Simulation summary

crystal; symmetry; functional; result
LaYAu₄; C2/m, #12; DFT (r2SCAN); "permittivity at 633 nm (ε1) -1.0; permittivity at 633 nm (ε2) 14"
BaSrGa₂Si₂; P6₃/mmc, #194; DFT (r2SCAN); "absorption of a small sphere in water (400 to 700 nm) 12 μm²/μm³; absorption of a small sphere in water (700 to 1350 nm) 9.5 μm²/μm³"
LaMn₅P₃; Cmcm, #63; DFT (r2SCAN); "mean Bader basin volume (La) 21.5 Å³; mean Bader basin volume (Mn) 11.9 Å³; mean Bader basin volume (P) 19.6 Å³"
La2CoPt3Ge4; P-4m2; DFT (r2SCAN); sizes of spin moments (with spin-orbit coupling, Co) 1.62 μB